Computed values

| compound | symmetry | system | functional | remark | result |
|---|---|---|---|---|---|
| clean Ta(110) single-crystal surface | - | ordered monolayer of the alkyne C6H10 (R-C≡CH → RCC* + ½ H2, R = butyl), 1-molecule cell, 4.35 molecules/nm² | rev-vdW-DF2 | this kind of calculation missed its lab check; such tilts were far too large | tilt angle of the tails relative to the surface normal 43 degrees |
| HfZrO4 | Pc | vacancy of Hf, net spin 0 μB at charge 0 and 1 μB at charge -1 | HISS + one-dimensional multiphonon theory with HSE06 coupling | the same atoms are lower as another defect; a lower electronic state was found; the carrier changes its orbital on the way; one vibration describes it poorly; the host also self-traps holes; other routes probably dominate; such values missed their lab check badly, and real capture can be far faster | direct multiphonon-emission cross section for valence-band hole capture at 300 K, q = -1 7.7e-21 cm² |
| H3PO4-mediated Ga–Sb bond scission in the GaSb model cluster GaCl2(H2O)-SbH2 in water | - | explicit solvation by 3 further H2O, 1 mol dm⁻³ etchant, mechanism in which the metal first coordinates the new ligand | LC-ωPBE-D3(BJ)/SMD//B3LYP-D4 | this method missed its lab check; the change with temperature is unreliable; the metal has fewer neighbors than in many solids, so may react far more easily than its film; the metal may hold too few waters; ωB97M-V's barriers on metals are below measured ones | log10 of the reaction rate per bond in 1/s from the Eyring equation at 80 °C with 1 M etchant 2.2; log10 of the reaction rate per bond in 1/s from the Eyring equation at 160 °C with 1 M etchant 3.2 |
| ferroelectric orthorhombic (Pca2_1) Hf0.75Zr0.25O2 with 6.25% uncompensated oxygen vacancies (per O site) | - | stress-free, one Hf24Zr8O60 SQS, homogeneous ferroelectric reversal, oxygen shifting across the cation planes via the Pbcm phase | HSE06 on r2SCAN+rVV10 geometries | - | calculated energy gap (at the transition state) 2.00 eV |
| free-standing TiO2(001) thin film (rutile, P42/mnm, 10 cation layers) | - | 2×2 cell (84 Å²), 4 O on each side, each exchanged for 2 F | PBEsol on r2SCAN+rVV10 geometries | not checked against measurements | surface energy σ (mean of both faces, relative to the crystal and free HF and H2O at 0 K) -0.17 J m-2; reaction energy relative to the bare film per O replaced by 2 F, consuming HF and releasing H2O (negative if favorable) -1.944 eV; absolute electrostatic potential energy difference between the vacuum regions on either side of the slab 0.02 eV |
| H/Si(001)-(2×1) (fully covered apart from the reacting sites) | - | band of the rock of GeH3 bonded to Ge (2 modes per cell) at the reacting site after the step Ge2H6(g) → Ge2H5* + H* (at the two atoms of one dimer (bare Si and bare Ge)), 2.4 nm² supercell | rev-vdW-DF2 | the product may have lower forms | intensity-weighted mean harmonic frequency 440 cm-1 |
| amorphous In2O3 (a-In2O3) | - | O atom (bonded to 4 In at 2.12 to 2.42 Å), sample 6, generated by quenching, no defect introduced | LAK on r2SCAN geometries | such values missed their lab check; a learned potential made the glass | C_Q(¹⁷O) 1.58 MHz |
| α-quartz SiO2(0001) with 9.7 geminal silanols per nm², after replacing 6.3 OH per nm² by Cl | - | reaction OH(surface) + HCl(g) → Cl(surface) + H2O(g), 1.44 nm² cell | rev-vdW-DF2//r2SCAN+rVV10 | not checked against measurements; a rebuilt layer, which a real surface needn't reach | coverage-averaged reaction energy, 3.5 nm⁻² → this coverage 0.41 eV |
| reaction Ir(EtCp)(cod)* → Ir(cyclo[CCH2CH2CHCHCH2CH2CH])(EtCp)* + H* on Ir(211) | - | cod: 1,5-cyclooctadiene | optB88-vdW//rev-vdW-DF2 | the same calculation in rev-vdW-DF2 missed its lab check; an adsorbate's ring lies on the surface, and has nearly left its metal | transition-state energy relative to the adsorbed reactant 0.30 eV |
| Si(110)–SiO2 interface | - | Si atom (bonded to 1 H at 1.48 Å, 1 O at 1.77 Å and 2 Si at 2.29 to 2.30 Å; bonded to the added H; 1.0 Å into the Si from the interface) at interstitial H (charge +1; 0.1 Å into the amorphous SiO2 from the interface) in a stack | r2SCAN ΔSCF on HSE06 geometries | atoms' shifts narrowly missed their lab check; one small model of the interface; the frozen core made Si's shifts 12% too large in test molecules | Si 2p binding energy minus its mean over interior atoms of the silicon without the defect 1.64 eV |
| reaction HI* → H* + I* on Ru(0001) precovered with 1.9 (MeCp) per nm² | - | 1.59 nm² surface supercell | RPBE//rev-vdW-DF2 | any barrier to entering the layer is left out | saddle-point energy with respect to the gaseous reactant 0.18 eV |
| rhombohedral LAO | - | complex of Hf replacing Al and an O vacancy, charge-state-specific ground-state geometry | r2SCAN | rough, as the host's stress is far from linear; the supercell may bias an open shell's anisotropy; not checked against measurements | ∂E^f/∂ε_biax, (001) plane, tensile ε > 0, q = -1, E_F = VBM -252 meV/%; strain derivative of the defect formation energy for uniaxial stress along [100] (tensile strain positive), charge state -1, E_F at the VBM, minimum over defect orientations -73 meV/%; formation energy change per unit tensile strain under [100] uniaxial stress, highest value over orientations, q = -1, E_F at the valence band maximum -48 meV/% |
| amorphous SrTiO3 | - | reaction Sr-O + H2 → Sr-H + H-O of one molecule with one Sr-O bond, at one 2.47 Å bond picked for a low product, with the attacked Sr bonded to 8 O, and the leaving O to 1 Ti and 2 Sr at angles of 102° and 117° to the bond | r2SCAN+rVV10 | a learned potential made the glass; other bonds change too; reducing the cations instead may be far more favourable; the attacked bond doesn't fully break | ZPVE contribution to the reaction energy ΔE_r (w.r.t. the gas-phase reactant and guest-free glass) 0.22 eV |
| non-crystalline Zn2SiO4 | - | reaction Zn-O + H2 → Zn-H + H-O of one molecule with one Zn-O bond, one typical site: 1.94 Å bond, attacked Zn with 4 O neighbors, leaving O with 1 Si and 2 Zn neighbors, angles to the bond 101° and 134° | rev-vdW-DF2 on r2SCAN+rVV10 geometries | not checked against measurements; a learned potential made the glass; the search is unsure in glasses with a metal | pre-reactive complex energy relative to the separated reactants (free molecule and empty glass) 0.55 eV |
| monoclinic hafnia | - | complex of Sc replacing Hf and Zr replacing Hf, charge +1, spin 1, about C1 symmetry, nucleus: O with 1 Sc at 2.16 Å and 2 Hf at 2.16 to 2.23 Å, with the most spin | DD-PBE0 on HSE06 geometries | - | isotropic ¹⁷O HFCC -21.1 MHz; electron–nuclear dipolar coupling constant T for ¹⁷O (A∥ = A_iso + 2T) -59.8 MHz; e²qQ/h for ¹⁷O -14.2 MHz; spin density integrated over the atom's Voronoi cell 0.803 electrons |
| amorphous InGaZnO4 | - | In atom (neighbours O at 2.10, 2.13, 2.16, 2.17 and 2.47 Å; nearest metal Ga at 2.96 Å; 2.15 Å from the defect) with the most spin in its sphere at an O vacancy with one H 2.9 Å away (charge 0; as H on metal; the missing O was bonded to 3 In and 1 Ga; the metals nearest to the vacant site are In at 1.8 Å, In at 2.2 Å, Ga at 2.2 Å, In at 3.4 Å and In at 3.6 Å) | r2SCAN | a learned potential made the glass; it may ionize in a larger cell; this form is never the stable one in HSE06 | l = 0 component of the spin population in the atom's PAW augmentation sphere 0.062 electrons; p-projected spin density integrated over the atomic PAW sphere 0.044 electrons; d-orbital spin population in the atom's PAW sphere 0.011 electrons |
| cubic yttria | - | complex of Ca replacing Y and Zr replacing Y, charge -1, spin 1/2, on the Y site with 6 O at a mean 2.28 Å and the Y site with 6 O at a mean 2.28 Å, about C1 symmetry, nucleus: Zr with 6 O at 2.14 to 2.29 Å, part of the defect and with the most spin | PBEsol on HSE06 geometries | - | spin density integrated over the atom's Voronoi cell 0.203 electrons |
| β-Si3N4(0001) with 6.0 NH2 and 6.0 NH per nm² | - | C atom (in a molecule with no bond to the surface; bonded to 2 H, O and C) of intact adsorbed BuOH, coverage 0.67 per nm² | PBEsol ΔSCF on r2SCAN+rVV10 geometries | not checked against measurements | core-level C 1s binding-energy shift (relative to C bonded to 2 H, O and C in gaseous BuOH) -1.64 eV |
| Mn at the Σ13(431)[-111] symmetric tilt GB in bcc Mo | - | substitutional at Mo site, 3.95 solute atoms/nm² | r2SCAN + Landauer transport | this method missed its lab check on pure metals' clean boundaries; what a magnetic solute adds depends strongly on the functional; the functionals differ on the solute's moment; may not be converged | spin-up areal resistance 1.80 fΩ m²; AR_↓ 1.83 fΩ m² |
| substitutional In at the Mo site 0.1 Å below the Mo/Si-terminated (110) surface of tetragonal MoSi2 | - | structural relaxation displaces indium from the site | rev-vdW-DF2 | - | vertical offset of In above the highest atoms of the clean substrate 1.12 Å; off-site relaxation distance of indium 1.22 Å; In–Si nearest-neighbour distance 2.93 Å; Bader charge of the indium atom 0.35 e; largest atomic displacement in the host lattice 0.10 Å |
| amorphous Ga-Zn mixed oxide with a molar Ga-to-Zn ratio of 2:1 | - | Ga atom (bonded to 4 O; 3.62 Å from the defect) at an O vacancy (charge 0; the missing O was bonded to 2 Ga and 1 Zn; nearest metals Ga at 1.4 Å, Ga at 1.7 Å, Zn at 2.3 Å, Ga at 3.1 Å and Ga at 3.1 Å) | HSE06 on r2SCAN geometries | such values missed their lab check; a learned potential made the glass | ⁷¹Ga NMR quadrupolar coupling parameter C_Q -11.7 MHz |
| bilayer of H-MoSeTe (Se-Mo-Te from the bottom) on H-MoSeTe (Te-Mo-Se from the bottom) in AbA BaB stacking | - | site order: bottom to top, uppercase = anion | HSE06 on r2SCAN+rVV10 geometries | not checked against measurements | calculated energy gap 1.19 eV |
| amorphous In-Ga-Zn oxide (In:Ga:Zn = 1:4:1) | - | O atom (bonded to 3 Ga and 1 Zn; 2.84 Å from the defect) at interstitial H (charge +1; as a hydroxyl; nearest metals Zn at 2.5 Å, Ga at 2.6 Å, In at 2.6 Å, Ga at 2.8 Å and Ga at 2.8 Å) | LAK on r2SCAN geometries | such values missed their lab check; a learned potential made the glass; includes a lasting rearrangement of the glass | C_Q(¹⁷O) 1.96 MHz |
| non-crystalline In–Ga–Zn oxide with [In]:[Ga]:[Zn] = 4:1:1 | - | O atom (bonded to 2 In and 1 Zn; 3.13 Å from the defect) at an O vacancy with one H 2.6 Å away (charge -1; as H on metal; the missing O was bonded to 3 In and 1 Zn; the metals nearest to the vacant site are Ga at 1.7 Å, In at 1.7 Å, In at 2.5 Å, In at 2.9 Å and Zn at 3.2 Å) | LAK on r2SCAN geometries | such values missed their lab check; a learned potential made the glass; metals trap two of the electrons, and in HSE06 such forms are almost never as stable as charge +1 | C_Q(¹⁷O) 4.69 MHz |
| reaction AlH2(Me-amd)* → AlH2* + Me-amd* on Al/Cu-terminated θ-CuAl2(101) | - | Me-amd: N,N'-dimethylacetamidinate | optB88-vdW//rev-vdW-DF2 | this method puts whole depositions too far uphill | surface reaction energy ΔE, each adsorbate in its own cell 0.31 eV |
| N penetration into Cu(100) | - | N overlayer of areal density 5.1 nm⁻² (3 atoms per cell), most weakly held atom penetrating from its optimal site on the surface to its optimal site no more than 2.15 Å beneath it, remainder left adsorbed | rev-vdW-DF2 | not checked against measurements; metastable, as a structure with two adatoms bonded lies lower | zero-point-exclusive overall barrier height 1.37 eV; zero-point energy correction to the barrier -0.03 eV; attempt frequency at 300 °C 5.9e+12 s⁻¹ |
| fluorinated wurtzite ZnO(10-10), with 11.9 F per nm² | - | surface Zn atom (bonded to O and 2 F, and to N of the adsorbate; 0.1 Å below the adsorbate-free surface's top heavy atom) beside intact adsorbed SiMe3(NMe2), coverage 0.75 per nm² | r2SCAN ΔSCF on r2SCAN+rVV10 geometries | its lab check passed, but had no case like this; the surface is metastable, as it has a lower form; a bond of the surface opens | Zn 2p3/2 BE shift from the substrate signal 0.61 eV; Zn 2p3/2 BE shift from the substrate line (initial-state part only) 0.05 eV; ΔBE_final(Zn 2p3/2) vs. substrate peak 0.56 eV |
| hydroxylated α-Al2O3(0001), with 15.3 bridging OH per nm² | - | N atom (in C2H7NSi; bonded to 2 C and Si; accepting an H bond from O) of the adsorbed product of the step O-H* + O-SiH(NMe2)2* → (O)2SiH(NMe2)* + HNMe2 (earlier: SiH(NMe2)3 binds at O-H and loses NMe2 as HNMe2), coverage 0.73 per nm² | r2SCAN ΔSCF on r2SCAN+rVV10 geometries | its lab check passed, but had no case like this; the product may have lower forms | N 1s BE (vs. E_vac of the adsorbate-free surface, one-point calibration to experiment) 402.46 eV |
| uncovered (111) face of palladium | - | O atom (bonded to C, and to Pd of the surface) of intact adsorbed acetic acid, adsorbed at a surface density of 0.95 × 10¹⁴ per cm² | r2SCAN+rVV10 | - | bond distance R(O–C) 1.23 Å; r(O_ads–Pd_surf) 2.18 Å; Δz above the uppermost heavy atom of the adsorbate-free surface 2.2 Å |
| otherwise clean Ge(111)-2×2 with adatoms | - | reaction I* + H* → HI(g) (recombinative desorption) at an adatom and the nearest rest atom (Ge-I and Ge-H), 1.66 nm² cell | r2SCAN+rVV10 | - | ZPE(separated products) − ZPE(initial state) -0.09 eV |
| gas-phase formation of PH2SiF3 and HF from SiF4 and PH3 by protonolysis | - | - | ωB97M-V//ωB97X-D3(BJ) | - | ΔH_r(T = 298 K) 129.3 kJ/mol; molar Gibbs energy change on reaction at 100 °C and a pressure of 1 bar 122.7 kJ/mol; molar Gibbs energy change on reaction at 200 °C and a pressure of 1 bar 120.7 kJ/mol; molar Gibbs energy change on reaction at 300 °C and a pressure of 1 bar 118.4 kJ/mol; molar Gibbs energy change on reaction at 400 °C and a pressure of 1 bar 116.0 kJ/mol |
| the gas-phase protolysis HfCl3I + HI → HfCl2I2 + HCl | - | - | PW6B95-D3(BJ)//ωB97X-D3(BJ) | the same calculation in ωB97M-V missed its lab check on activation energies | singlet TS enthalpy relative to isolated reactants (T = 298 K) 31.6 kJ/mol |